Calculated properties

According to HSE06, BaPtI6 [C2/c] has a computed least direct gap of 1.67 eV and a computed band gap with spin-orbit coupling of 1.26 eV.
According to r2SCAN+U, KV3O7 [Pmmn] has a computed least direct gap of 0.94 eV.
At the HSE06 level, MgZrN2 [I41/amd] shows a computed least direct gap of 1.60 eV and a computed band gap with spin-orbit coupling of 1.57 eV.
At the HSE06 level, Cs4InI5 [I4] shows a computed least direct gap of 3.69 eV and a computed band gap with spin-orbit coupling of 3.58 eV.
According to HSE06, Cs3SbH2 [Pnma] has a computed least direct gap of 2.14 eV.
At the HSE06 level, Ba6Y2Al4O15 [P2/c] shows a computed least direct gap of 5.55 eV.
At the HSE06 level, SrZn2As2 [P-3m1] shows a computed least direct gap of 1.15 eV.
At the HSE06 level, Sr2HgP2 [I4/mmm] shows a computed least direct gap of 1.74 eV.